Within PBEsol+SOC, PrNi5 (space group No. 191) (+0.8% biaxial strain in the (0001) plane) is found to have a maximum absolute site-resolved orbital moment m_orb of 1.194 μ_B.